DFT results

r²SCAN+rVV10 gives GaNaSeS (#9) a S quadrupolar coupling constant CQ (absolute value) of 15.7 MHz and a max. NQR freq. (S) of 9.06 MHz.